## tetragonal FeCo8 (I4/mmm)
DFT (r2SCAN) results
shear modulus G: 82 GPa
Young's modulus: 216 GPa